When the (110) surface of γ-magnesium silver antimonide (film thickness 9.2 Å) is calculated with r2SCAN, the D(E) averaged from about 0.2 eV below to about 0.2 eV above EF is 0.086 states/eV per atom.

We ran r2SCAN on C2HfNb in R-3m and found that its D(E) averaged from about 0.2 eV below to about 0.2 eV above EF is 0.296 states/eV per atom and its mean magnitude of the group velocity on the Fermi surface is 6.803 10⁵ m/s.

When rock-salt tantalum carbide in Fm-3m is calculated with r2SCAN, the D(E) averaged from about 0.2 eV below to about 0.2 eV above EF is 0.299 states/eV per atom and the mean magnitude of the group velocity on the Fermi surface is 10.08 10⁵ m/s.

When a (100)-oriented film of AgOPTh (roughly 8 angstroms thick, using the ordered phase's crystallographic axes) is calculated with LDA, the D(E) averaged from about 0.2 eV below to about 0.2 eV above EF is 0.150 states/eV per atom.

We ran vdW-DF-C09 on HfN3Zr2 in P-3m1 and found that its D(E) averaged from about 0.2 eV below to about 0.2 eV above EF is 0.293 states/eV per atom.

When the (110) surface of β′-AgMg (film thickness 13.9 Å) is calculated with LDA, the D(E) averaged from about 0.2 eV below to about 0.2 eV above EF is 0.358 states/eV per atom.

When ordered Hf0.5Zr0.5N in P-6m2 is calculated with PBEsol, the D(E) averaged from about 0.2 eV below to about 0.2 eV above EF is 0.257 states/eV per atom and the mean magnitude of the group velocity on the Fermi surface is 6.350 10⁵ m/s.

When the (010) surface of TiIrSi2 in Pmc21 (13.9 Å film) is calculated with optB88-vdW, the D(E) averaged from about 0.2 eV below to about 0.2 eV above EF is 0.635 states/eV per atom.

We ran optB86b-vdW on the (010) surface of GeSi3TaW in Amm2 (film thickness 9.2 Å) and found that its D(E) averaged from about 0.2 eV below to about 0.2 eV above EF is 0.550 states/eV per atom.

We ran PBEsol on the (010) surface of Al2CuRh in C2/m (film thickness 4.3 Å) and found that its D(E) averaged from about 0.2 eV below to about 0.2 eV above EF is 0.740 states/eV per atom.

When HfSe2SnTe2 in Pm is calculated with r2SCAN, the D(E) averaged from about 0.2 eV below to about 0.2 eV above EF is 0.238 states/eV per atom.

We ran PBE on the (11-20) surface of NiPt in R-3m (film thickness 5.4 Å) and found that its D(E) averaged from about 0.2 eV below to about 0.2 eV above EF is 1.857 states/eV per atom, its spin polarization near the Fermi level is -70.72 % and its maximum local spin moment is 0.921 Bohr magnetons.

We ran PBEsol on the (111) surface of L12 Fe3Ga (film thickness 4.2 Å) and found that its D(E) averaged from about 0.2 eV below to about 0.2 eV above EF is 1.209 states/eV per atom, its spin polarization near the Fermi level is -59.86 % and its maximum local spin moment is 2.424 Bohr magnetons.

We ran PBEsol on the (110) surface of Al4Pt in I4/m (film thickness 13.1 Å) and found that its D(E) averaged from about 0.2 eV below to about 0.2 eV above EF is 0.396 states/eV per atom.

When CGe2Si2Sn in I-4m2 is calculated with PBE (remark: doubtful), the D(E) averaged from about 0.2 eV below to about 0.2 eV above EF is 0.313 states/eV per atom.

When Al3Cu in Pm-3m is calculated with PBE, the D(E) averaged from about 0.2 eV below to about 0.2 eV above EF is 0.352 states/eV per atom and the mean magnitude of the group velocity on the Fermi surface is 12.88 10⁵ m/s.

We ran PW91 on orthorhombic palladium monosilicide and found that its D(E) averaged from about 0.2 eV below to about 0.2 eV above EF is 0.288 states/eV per atom.

We ran PBE on the (001) surface of nickel monoaluminide in Pmmn (film thickness 20.4 Å) and found that its D(E) averaged from about 0.2 eV below to about 0.2 eV above EF is 0.584 states/eV per atom.

We ran r2SCAN on the (11-20) surface of Tl in P63/mmc (10.3 Å film) (remark: doubtful) and found that its D(E) averaged from about 0.2 eV below to about 0.2 eV above EF is 0.522 states/eV per atom.

We ran PBE on the (10-10) surface of NiAs-type CrSe in P63/mmc (13.1 Å film) (remark: not the ground state) and found that its D(E) averaged from about 0.2 eV below to about 0.2 eV above EF is 0.461 states/eV per atom, its spin polarization near the Fermi level is 50.05 % and its maximum local spin moment is 3.691 Bohr magnetons.

When the (0001) surface of hcp cadmium (film thickness 15.9 Å) is calculated with PBEsol (remark: doubtful: the k-mesh, or the interpolation on it, may be too coarse), the D(E) averaged from about 0.2 eV below to about 0.2 eV above EF is 0.222 states/eV per atom.

We ran PBE on a (11-20)-oriented film of CNbTa (thickness of about 9 Å, with substitution of the outermost Ta by W) and found that its D(E) averaged from about 0.2 eV below to about 0.2 eV above EF is 0.735 states/eV per atom.

We ran PW91 on the (110) surface of C2TaZr in P4/mmm (film thickness 9.2 Å) and found that its D(E) averaged from about 0.2 eV below to about 0.2 eV above EF is 0.230 states/eV per atom.

We ran r2SCAN on NRe3 in P-6m2 and found that its D(E) averaged from about 0.2 eV below to about 0.2 eV above EF is 0.434 states/eV per atom and its mean magnitude of the group velocity on the Fermi surface is 6.136 10⁵ m/s.